{"compound": "Mo(110)/m-HfO₂(010)/Mo(110) MIM structure with 5.6 added oxygen atoms per nm²", "system": "O atom (bonded to 2 Hf at 2.01 to 2.16 Å and 1 Mo at 2.14 Å; 2.1 Å into the monoclinic HfO2(010) from the electrode's outer plane) in a stack", "method": "LAK ΔSCF on r2SCAN geometries", "remark": "atoms' shifts narrowly missed their lab check; one small model of the interface; the shift's zero is unsure by a few tenths of an eV", "core-level O 1s binding-energy shift (relative to the mean line 3 to 5.5 Å from the metal in the monoclinic HfO2(010)) [eV]": -1.10}
{"compound": "single Mg adatom on bare α-quartz SiO2(0001), closed by siloxane bridges", "method": "r2SCAN+rVV10", "distance to the nearest O atom (at its lowest site) [Å]": 3.86, "height above the clean surface's outermost atom (at its lowest site) [Å]": 3.36, "Bader charge (at its lowest site) [e]": 0.05, "magnitude of its Hirshfeld spin moment (at its lowest site) [μB]": 0.00}
{"compound": "amorphous InGaZnO4", "system": "O atom (bonded to 1 In, 1 Ga and 1 Zn; 3.10 Å from the defect) at an O vacancy holding one H (charge +1; as H on metal; the missing O was bonded to 1 Ga and 2 Zn; nearest metals Zn at 1.8 Å, Zn at 2.6 Å, Ga at 3.5 Å, Zn at 3.6 Å and Zn at 3.6 Å)", "method": "DFT-r2SCAN", "remark": "such values missed their lab check; a learned potential made the glass; includes a lasting rearrangement of the glass", "quadrupole coupling C_Q of ¹⁷O [MHz]": 4.74, "field-gradient asymmetry η": 0.64}
{"compound": "aqueous cleavage of the Si-H bond of Si(OSiH3)3-H (a cluster model of silicon's native oxide) by two HF", "system": "3 further explicit waters, etchant at 1 mol/L, its parts already together, associative path", "method": "r2SCAN-D4/SMD//B3LYP-D4", "remark": "this method missed its lab check", "Gibbs energy of the reactant complex relative to the separated reactants (25 °C) [kJ/mol]": 38.9, "Gibbs energy of the first transition state relative to the separated reactants (Si-F forms and 2 H transfers, 25 °C) [kJ/mol]": 62.6, "Gibbs energy of the intermediate relative to the separated reactants (adduct, 25 °C) [kJ/mol]": 54.1, "Gibbs energy of the second transition state relative to the separated reactants (Si-H breaks and 2 H transfers, 25 °C) [kJ/mol]": 74.9, "Gibbs energy of the product complex relative to the separated reactants (25 °C) [kJ/mol]": -61.9}
{"compound": "cubic zinc monoselenide", "system": "substitutional arsenic impurity at the zinc site", "method": "G0W0@r2SCAN + r2SCAN relaxation energies", "remark": "a charge may not be stable; the host's gap may be too narrow; not converged with the cell's size; not checked against measurements", "transition level above valence band (+2/+1) [eV]": 0.25}
{"compound": "a-HfO₂ with a surface OH coverage of 6.7 per nm²", "system": "reaction O-[C3H9Si]* + Hf(NMe2)4 → O-Hf(NMe2)3* + [C3H9Si]NMe2 (Hf(NMe2)4 = tetrakis(dimethylamido)hafnium) at a full inhibitor layer of (diethylamino)trimethylsilane (bound by SiMe3(NEt2) + H* → SiC3H9* + C4H11N; 2.5 per nm²), 1.19 nm² cell, gas at 10 Pa", "method": "transition-state theory on HSE06-D3(BJ)//r2SCAN+rVV10", "remark": "not checked against measurements; an unconfirmed saddle; one patch of a glass that a learned potential made; other bonds change too; with estimated vibrations", "log10 of the net rate per site in s⁻¹, ignoring competing reactions (150 °C)": -20.4, "log10 of the net rate per site in s⁻¹, ignoring competing reactions (250 °C)": -17.9, "log10 of the net rate per site in s⁻¹, ignoring competing reactions (350 °C)": -16.3}
{"compound": "Ti on Te's site in free-standing monolayer 2H-MoTe2", "method": "DFT-HSE06", "remark": "such sites, shapes and spins missed their lab check", "distance from the Ti atom to its nearest neighbour, Mo (charge +1) [Å]": 2.57, "Bader charge of the Ti atom (charge +1) [e]": 1.09, "net spin moment (charge 0) [μB]": 0.0, "distance from the Ti atom to its nearest neighbour, Mo (charge 0) [Å]": 2.58, "Bader charge of the Ti atom (charge 0) [e]": 1.08, "net spin moment (charge -1) [μB]": 1}
{"compound": "clean AlN(10-10)", "system": "S atom (in F3S; bonded to 3 F, and to N of the surface) of reacted SF6 (split into F3S (on N) and 3 × F (on Al)), coverage 1.08 per nm²", "method": "r2SCAN ΔSCF on r2SCAN+rVV10 geometries", "remark": "its lab check passed, but had no case like this; other products may be lower; less sure, as electrons probably drifted into a level that the hole pulls down; functionals disagree widely", "core-level S 2p3/2 binding energy (from the vacuum level of the adsorbate-free surface, calibrated to one measured line) [eV]": 176.67}